DFT results

La3NbN4 (#31); hybrid DFT (HSE06); highest La on-site moment magnitude within atom-centered spheres 0.10 μB
CsMnCr2O8 (#2); hybrid DFT (HSE06); highest Mn on-site moment magnitude within atom-centered spheres 3.27 μB